formula  symmetry  method  result
KMnFeAs2  No. 131  r²SCAN  maximum on-site magnetic moment 3.59 μ_B; saturation magnetization 0.00 T; unsigned degree of spin polarisation at EF 0.0 %; energy change from FM to the most stable non-FM ordering -377 meV per magnetic atom
SrCo2As2  No. 139  HSE06  calculated energy band gap 0.00 eV
Ba2VSi2O7Br  P4bm  r2SCAN+U  shear modulus 55 GPa; Young's modulus 140 GPa
KOH·5H2O  No. 35  r2SCAN+rVV10  mean atomic volume 7.3 Å³ per atom
LiPd2GaO6  No. 162  r²SCAN  E_f -1.09 eV/atom
Cs2NiVF6  No. 225  r2SCAN+U  ρ_calc 5.36 g/cm^3
Rb2CoPdCl6  P4/mmm  r2SCAN+U+rVV10  maximum on-site magnetic moment 2.57 μ_B; saturation magnetization 0.00 T; energy change from FM to the most stable non-FM ordering -64 meV per magnetic atom
LaNi2O6  No. 162  r2SCAN+U  ρ_calc 5.49 g/cm^3; ΔE vs. competing phases 186 meV/atom; total density of states (TDOS) at EF 0.71 per eV per atom